gaseous PMe2(SMe)⁻, doublet, anion of: (methanethiolato)dimethylphosphine; ωB97X-D3(BJ) (remark: the ion is at best metastable); P-C distance (center to ligand): 1.852 Å; P-S distance: 2.804 Å; C-P-C angle: 98 degrees; smallest C-P-S angle: 87 degrees; largest C-P-S angle: 91 degrees